{"formula": "barium strontium antimonide (BaSr2Sb2)", "sg": "#164", "xc": "revPBE0", "computed smallest valence-to-conduction band gap at the same k-point [eV]": 2.764}
{"formula": "Li5H4F", "sg": "C2/m", "xc": "GGA-PBEsol", "remark": "without LO-TO splitting", "maximum zone-center phonon frequency (no LO-TO splitting) [cm-1]": 1051}
{"formula": "Sr2MgAlIn2 intermetallic", "sg": "#8", "case": "+1.5% uniaxial strain parallel to [010]", "xc": "PET-OMAD-S (machine-learned potential)", "cell volume per atom [A^3/atom]": 28.1}
{"formula": "barium strontium gold oxide (Ba2SrAu3O6)", "sg": "#12", "xc": "SevenNet-0 (machine-learned potential)", "formation energy from the elements [eV atom⁻¹]": -1.46}